MgIr2O4 [Fd-3m], +2% biaxial strain in the (001) plane
functional: DFT-PBEsol
mass per unit volume: 9.576 g/cm^3
average nearest-neighbor distance ⟨d_NN⟩: 2.064 angstrom
shortest O nearest-neighbour distance: 2.060 angstrom
maximum distance from O to its first-shell neighbors: 2.080 angstrom
relative change in the (001) interplanar spacing: -2.915 %

cubic ordered KBr0.75Cl0.25 [Im-3m]
functional: DFT-PBEsol
mass per unit volume: 3.045 g/cm^3
average nearest-neighbor distance ⟨d_NN⟩: 3.368 angstrom
lattice parameter along the a axis: 7.779 angstrom
average nearest-neighbor distance at the 8-coordinate K site: 3.368 angstrom

aluminium antimonide
functional: DFT-PBEsol
mass per unit volume: 4.208 g/cm^3
average nearest-neighbor distance ⟨d_NN⟩: 2.671 angstrom
lattice parameter along the a axis: 6.169 angstrom
average nearest-neighbor distance at the 4-coordinate Sb site: 2.671 angstrom
experiment: density 4218 kg/m³ (298 K), a = 6.135 Å (zinc blende)

Zr4S3Se3Te2 [Pm]
functional: PBE+D3(BJ)
mass per unit volume: 5.287 g/cm^3
average nearest-neighbor distance ⟨d_NN⟩: 2.629 angstrom
lattice parameter along the a axis: 6.203 angstrom
b-axis lattice constant: 3.716 angstrom
cell length c: 12.99 angstrom
β angle of the conventional unit cell: 90.04 degrees

D022 Ni3Nb
functional: DFT-PBE
mass per unit volume: 9.011 g/cm^3
average nearest-neighbor distance ⟨d_NN⟩: 2.572 angstrom
lattice parameter along the a axis: 3.637 angstrom
cell length c: 7.493 angstrom
average nearest-neighbor distance at the 12-coordinate Nb site: 2.598 angstrom
experiment: a = 3.62, c = 7.41 Å (D022)

trigonal AlWCr2N4 [P3m1]
functional: DFT-PBEsol
remark: doubtful
mass per unit volume: 8.873 g/cm^3
average nearest-neighbor distance ⟨d_NN⟩: 2.035 angstrom
lattice parameter along the a axis: 2.783 angstrom
cell length c: 20.69 angstrom
average nearest-neighbor distance at the 6-coordinate Al site: 2.007 angstrom

cubic Cd3Pd [Pm-3m]
functional: DFT-PBEsol
mass per unit volume: 10.22 g/cm^3
average nearest-neighbor distance ⟨d_NN⟩: 2.943 angstrom
lattice parameter along the a axis: 4.161 angstrom
average nearest-neighbor distance at the 12-coordinate Cd site: 2.943 angstrom

Au2In3 [C2/m], at 0.5 GPa
functional: DFT-PBEsol
mass per unit volume: 10.81 g/cm^3
average nearest-neighbor distance ⟨d_NN⟩: 2.792 angstrom
average nearest-neighbor distance at the 12-coordinate Au site: 3.277 angstrom

monoclinic ordered Hf0.25Ti0.75Si [P21/m], ordering with P21/m symmetry, 30% of pairs unlike
functional: DFT-r2SCAN
mass per unit volume: 5.880 g/cm^3
average nearest-neighbor distance ⟨d_NN⟩: 2.500 angstrom
lattice parameter along the a axis: 6.623 angstrom
b-axis lattice constant: 3.668 angstrom
cell length c: 10.10 angstrom
β angle of the conventional unit cell: 90.49 degrees

monoclinic NiCo2MnB4 [Pm]
functional: DFT-PBEsol
mass per unit volume: 7.418 g/cm^3
average nearest-neighbor distance ⟨d_NN⟩: 1.957 angstrom
lattice parameter along the a axis: 3.934 angstrom
b-axis lattice constant: 3.016 angstrom
cell length c: 5.184 angstrom
β angle of the conventional unit cell: 91.10 degrees

FeCoPtPd [Pmmm]
functional: DFT-PBEsol
mass per unit volume: 13.26 g/cm^3
average nearest-neighbor distance ⟨d_NN⟩: 2.634 angstrom
lattice parameter along the a axis: 3.701 angstrom
b-axis lattice constant: 3.748 angstrom
cell length c: 3.758 angstrom
average nearest-neighbor distance at the 12-coordinate Pd site: 2.642 angstrom

Al3InN4 [Pm-3m]
functional: DFT-r2SCAN
mass per unit volume: 5.450 g/cm^3
average nearest-neighbor distance ⟨d_NN⟩: 2.125 angstrom
lattice parameter along the a axis: 4.249 angstrom
average nearest-neighbor distance at the 6-coordinate In site: 2.125 angstrom